First-principles data

InCoMn₂ [Imm2] by r²SCAN => volume per atom 15 Å³/atom
PtRu₂Ti₃ [P4/mmm] by r²SCAN => wavelength of the reflectance dip 600 nm, dip reflectance 51 %
La₃Si [Cmcm] by r²SCAN => net magnetization 0.0 Bohr magnetons per atom
Zn₆Pt₅Rh [P2/m] by r²SCAN => absorptive part of the interband relative permittivity at 3 eV 11, absorptive part of the interband relative permittivity at 5 eV 6.3
VRhPd [I4mm] by r²SCAN => 3d-projected electron count per V site in the occupied bands 3.8, DOS-weighted average of E − EF over occupied V 3d states -2.24 eV, 4d-projected electron count per Rh site in the occupied bands 8.3, DOS-weighted average of E − EF over occupied Rh 4d states -2.96 eV, 4d-projected electron count per Pd site in the occupied bands 9.2, DOS-weighted average of E − EF over occupied Pd 4d states -3.46 eV
SnIn₂MgO₆ [R3] by r²SCAN => effective mass of conduction electrons within the a–b plane 0.25 mₑ, electron effective mass along c 0.26 mₑ
Y₁₅LaO₂₄ [C2] by r²SCAN => elastic modulus c44 74.3 GPa, elastic modulus c55 53.1 GPa, elastic modulus c66 68.5 GPa, elastic modulus c15 -0.3 GPa, elastic modulus c25 0.0 GPa, elastic modulus c35 -0.1 GPa
CrZnMg₆O₈ [P4/mmm] by r2SCAN+U => density of states at the Fermi level 0.060 per eV per atom
ScCo5P3 [Pnma] by r²SCAN => elastic modulus c11 370 GPa, elastic modulus c12 137 GPa, elastic modulus c13 144 GPa, elastic modulus c22 341 GPa, elastic modulus c23 135 GPa, elastic modulus c33 394 GPa
Au₉Mg₃Ca₂ [C222] by r²SCAN => density of states at the Fermi level with spin-orbit coupling 0.26 per eV per atom
Cu5Zn2 [C2/c] by r²SCAN => plasma frequency ωp 7.94 eV, √⟨v_F²⟩ 10.7 ×10⁵ m/s, electrical resistivity times electron MFP 8.73 ×10⁻¹⁶ Ω m², ωp,min 6.85 eV, ħω_p (max) 8.83 eV, ρλ product along the best axis 7.17 ×10⁻¹⁶ Ω m²
TlNaK₂O₃ [P2₁/c] by r²SCAN => elastic modulus c11 53.9 GPa, elastic modulus c12 32.8 GPa, elastic modulus c13 25.3 GPa, elastic modulus c22 65.1 GPa, elastic modulus c23 23.4 GPa, elastic modulus c33 69.8 GPa
Sc8Te4Se3S [R-3m] by r²SCAN => density of states at the Fermi level with spin-orbit coupling 0.43 per eV per atom
Cu₂Pd₄B [C2/m] by r²SCAN => ρλ along the worst axis 11.7 ×10⁻¹⁶ Ω m²
Rb4Hg3F12 [R-3m] by r²SCAN => density of states at the Fermi level with spin-orbit coupling 0.27 per eV per atom
V6CoAs [Pm-3] by r²SCAN => optical absorption per unit volume of a small spherical particle in water between 400 and 700 nm 11 μm²/μm³, optical absorption per unit volume of a small spherical particle in water between 700 and 1350 nm 2.6 μm²/μm³
K2SrHgF8 [P2/m] by r²SCAN => enthalpy of formation -2.5 eV atom⁻¹
IrMn₃Zr₂ [R3̄m] by r²SCAN => absorptive part of the interband relative permittivity at 3 eV 17, absorptive part of the interband relative permittivity at 5 eV 11
UK₂RbCl₆ [R3] by r2SCAN+U => effective mass of electrons 2.60 mₑ
La3Ni2Ge7 [Cmmm] by r²SCAN => enthalpy of formation -0.7 eV atom⁻¹
C6H15BaO13P3 [P-1] by r2SCAN+rVV10 => bulk modulus B 29 GPa
Al₆GaTi₂ [C2/m] by r²SCAN => CIELAB lightness L* 82, a* (CIELAB colour) 0.00, b* 1, CIELAB chroma 1
Mg12PdCu6 [Im-3] by r²SCAN => quadrupole asymmetry parameter for copper 0.54, magnitude of CQ(Cu) 8.46 MHz, highest nuclear quadrupole resonance frequency of copper 4.43 MHz
Sr2La4Mg2RuO12 [P4/nmm] by r²SCAN => closest Mg–O contact distance 1.94 Å, closest Ru–O contact distance 1.94 Å, closest La–O contact distance 2.33 Å, closest Sr–O contact distance 2.34 Å